First-principles data

Compound; Symmetry; Functional; Result
MnWO4; P2/c; r²SCAN+U; "free path beyond which half of the heat is carried at 300 K by the Boltzmann equation in r2SCAN+U 20.9 nm; share of the heat-carrying phonons' scattering that is by four-phonon collisions at 300 K by the Boltzmann equation in r2SCAN+U 5.1 %; share of the lattice thermal conductivity in r2SCAN+U at 300 K that is left in grains of 50 nm 65.5 %"
Li₃Fe₅Cr₁₀O₂₄; Cm; r²SCAN+U; "free path beyond which half of the heat is carried at 300 K by the Boltzmann equation in r2SCAN+U 191.0 nm; share of the heat-carrying phonons' scattering that is by four-phonon collisions at 300 K by the Boltzmann equation in r2SCAN+U 2.3 %"
Ni2GeO4; Fd-3m; r²SCAN+U; "free path beyond which half of the heat is carried at 300 K by the Boltzmann equation in r2SCAN+U 180.8 nm; share of the heat-carrying phonons' scattering that is by four-phonon collisions at 300 K by the Boltzmann equation in r2SCAN+U 3.1 %"
alpha-cobalt metavanadate; -; r²SCAN+U; "free path beyond which half of the heat is carried at 300 K by the Boltzmann equation in r2SCAN+U 7.1 nm; share of the heat-carrying phonons' scattering that is by four-phonon collisions at 300 K by the Boltzmann equation in r2SCAN+U 8.0 %"
Ba2U2O7; Imma; r²SCAN+U; "free path beyond which half of the heat is carried at 300 K by the Boltzmann equation in r2SCAN+U 3.4 nm; share of the heat-carrying phonons' scattering that is by four-phonon collisions at 300 K by the Boltzmann equation in r2SCAN+U 17.7 %"
CaMnB2O5; P21/c; r²SCAN+U; "free path beyond which half of the heat is carried at 300 K by the Boltzmann equation in r2SCAN+U 17.3 nm; share of the heat-carrying phonons' scattering that is by four-phonon collisions at 300 K by the Boltzmann equation in r2SCAN+U 12.0 %"
Li4Fe(P3O9)2·4H2O; P-1; r²SCAN+U; "free path beyond which half of the heat is carried at 300 K by the Boltzmann equation in r2SCAN+U 14.6 nm; share of the heat-carrying phonons' scattering that is by four-phonon collisions at 300 K by the Boltzmann equation in r2SCAN+U 19.1 %"
zinc-blende cobalt(II) oxide; -; r²SCAN+U; "free path beyond which half of the heat is carried at 300 K by the Boltzmann equation in r2SCAN+U 133.9 nm; share of the heat-carrying phonons' scattering that is by four-phonon collisions at 300 K by the Boltzmann equation in r2SCAN+U 20.3 %"
BaMnTeO₆; P312; r²SCAN+U; "free path beyond which half of the heat is carried at 300 K by the Boltzmann equation in r2SCAN+U 26.9 nm; share of the heat-carrying phonons' scattering that is by four-phonon collisions at 300 K by the Boltzmann equation in r2SCAN+U 6.0 %"
GaMoO₃; C2/c; r²SCAN+U; "free path beyond which half of the heat is carried at 300 K by the Boltzmann equation in r2SCAN+U 106.4 nm; share of the heat-carrying phonons' scattering that is by four-phonon collisions at 300 K by the Boltzmann equation in r2SCAN+U 9.6 %; rise in the lattice thermal conductivity in r2SCAN+U at 300 K with one isotope of each element 1.59 %"
monoclinic Gd₂MoO₆; -; r²SCAN+U; "free path beyond which half of the heat is carried at 300 K by the Boltzmann equation in r2SCAN+U 26.2 nm; share of the heat-carrying phonons' scattering that is by four-phonon collisions at 300 K by the Boltzmann equation in r2SCAN+U 4.7 %"
MgFe(CO₃)₂; R-3; r²SCAN+U; "free path beyond which half of the heat is carried at 300 K by the Boltzmann equation in r2SCAN+U 16.5 nm; share of the heat-carrying phonons' scattering that is by four-phonon collisions at 300 K by the Boltzmann equation in r2SCAN+U 8.2 %"